Compound, Symmetry, Functional, Result
Cu2IBr3, Pm, r2SCAN+rVV10, "m*h,a 0.67 m₀; b-axis hole effective mass 1.4 m₀"
rhombohedral BaCaO8Ru2, R-3, r2SCAN, mh (∥ ab) 9.2 m₀
triclinic C24H23NO5S, P1, r2SCAN+rVV10, hole effective mass at 19° from the b axis 15 m₀; hole mass along an axis tilted 7° from [1−11] 26 m₀
monoclinic CdMg2O3, Cc, r2SCAN, hole effective mass at 10° from the normal to the ab plane 2.3 m₀; mh at 10° to [100] 8.0 m₀; b-axis hole effective mass 24 m₀
C12H17AlK4O18, P-1, r2SCAN+rVV10, hole effective mass at 4° from the c axis 2.4 m₀; hole effective mass at 15° from the normal to the bc plane 8.2 m₀
triclinic PuC10O2N2H10Cl4, P-1, r2SCAN+rVV10, hole effective mass at 10° from the b axis 8.0 m₀; hole mass along an axis tilted 21° from [1−11] 14 m₀; hole effective mass at 12° from the normal to the bc plane 24 m₀
triclinic Ag3AuIn3O8, P-1, r2SCAN, mh at 5° to [100] 0.59 m₀; hole effective mass at 18° from the c axis 1.1 m₀; hole effective mass mh* at 5° from the b* axis 4.7 m₀
Fr2SnBrCl5, I4mm, r2SCAN+rVV10, mh (∥ ab) 3.4 m₀; hole mass parallel to the c-axis 1.6 m₀
monoclinic BaO8PtS2, C2/m, r2SCAN, b-axis hole effective mass 1.5 m₀; hole mass parallel to the c-axis 8.7 m₀
monoclinic Cl9Nb3Rb2, C2/m, r2SCAN+rVV10, hole effective mass at 14° from the normal to the bc plane 7.2 m₀; b-axis hole effective mass 9.5 m₀; hole effective mass at 14° from the c axis 29 m₀
NaCu2NbS4, Ama2, r2SCAN, "m*h,a 0.86 m₀; hole mass parallel to the c-axis 4.2 m₀; b-axis hole effective mass 8.1 m₀"
triclinic AtSe, P-1, r2SCAN+rVV10, hole effective mass at 12° from the c axis 0.060 m₀; hole mass along an axis tilted 30° from [1−11] 1.1 m₀; hole effective mass mh* at 12° from the b* axis 6.4 m₀